PBEsol predicts that Zn5S4Te (#82) has a hole effective mass (harmonic mean over directions) of 0.346 m_0.